Calculated properties

Within r2SCAN meta-GGA, Fe5 Ge1 Y1 (P4/nmm) is found to have a formation energy from the elements of -0.20 eV atom⁻¹.
Zn7AuTa16O48 (C2/m) was studied in r2SCANh, where its formation energy from the elements equals -2.74 eV atom⁻¹.
Fe1 Ge6 Ta2 (Immm) was studied in r2SCAN meta-GGA, where its formation energy from the elements equals 0.03 eV atom⁻¹.
Within r2SCANh, Ag16 Al15 Re1 S24 Te8 (P1) (spin-restricted) is found to have a formation energy from the elements of -0.74 eV atom⁻¹.
Na3Bi2O6 (P2/c) was studied in r2SCAN meta-GGA, where its formation energy from the elements equals -1.36 eV atom⁻¹.
Within r2SCAN+rVV10, Ba2 O7 Sr1 Ti2 (I4/mmm) is found to have a formation energy from the elements of -3.42 eV atom⁻¹.
Cd1 Hg1 Li4 S8 Sn2 (P-42m) was studied in r2SCAN+rVV10, where its formation energy from the elements equals -0.93 eV atom⁻¹.
H6 Rb2 Si1 Zn1 (P6_3mc) was studied in r2SCAN meta-GGA, where its formation energy from the elements equals -0.19 eV atom⁻¹.
Cd26 I1 K1 Se26 (F-43m) was studied in HSEsol, where its formation energy from the elements equals -0.72 eV atom⁻¹.
Be4 Cd1 Te5 (Pmn2_1) was studied in r2SCAN+rVV10, where its formation energy from the elements equals -0.44 eV atom⁻¹.
Within r2SCAN meta-GGA, CaW4Ru45Os6 (P-6m2) is found to have a formation energy from the elements of 0.02 eV atom⁻¹.
Ba2YTaO6 (I4/m) was studied in r2SCAN meta-GGA, where its formation energy from the elements equals -3.48 eV atom⁻¹.
Within r2SCAN+rVV10, hexagonal CdS is found to have a formation energy from the elements of -0.79 eV atom⁻¹. In the lab, CdS (P63mc) shows a formation enthalpy of -161.9 kJ/mol, or -0.839 eV/atom (single crystal, 298 K).
Ag1 Ba4 F4 K1 Na2 Te4 (P-42m) was studied in r2SCAN+rVV10, where its formation energy from the elements equals -2.42 eV atom⁻¹.
Within r2SCAN+rVV10, Bi1 S3 V1 (Pnma) is found to have a formation energy from the elements of -0.84 eV atom⁻¹.
Mo2 N4 Sc1 (Pnnm) was studied in r2SCAN meta-GGA, where its formation energy from the elements equals -1.02 eV atom⁻¹.
Within r2SCAN meta-GGA, ZnHfO3 (R3c) is found to have a formation energy from the elements of -2.87 eV atom⁻¹.
Within r2SCAN+rVV10, B2 S4 W1 (P-6) is found to have a formation energy from the elements of -0.64 eV atom⁻¹.
Ni3Ga3Ge2 (R-3m) was studied in r2SCAN meta-GGA, where its formation energy from the elements equals -0.31 eV atom⁻¹.
Within r2SCAN meta-GGA, Ge2 W1 (I4/mmm) is found to have a formation energy from the elements of 0.13 eV atom⁻¹.
Al1 Ga1 O4 Zn1 (Imma) was studied in HSE06 hybrid DFT, where its formation energy from the elements equals -2.32 eV atom⁻¹.
Within r2SCAN meta-GGA, Ag1 Au2 Li1 O6 Ti2 (C2) is found to have a formation energy from the elements of -2.03 eV atom⁻¹.
Within r2SCAN meta-GGA, Sr4Ti4CN7 (P-42m) is found to have a formation energy from the elements of -1.37 eV atom⁻¹.
Gd10 Lu3 O24 Sc3 (R-3) was studied in r2SCAN meta-GGA, where its formation energy from the elements equals -3.74 eV atom⁻¹.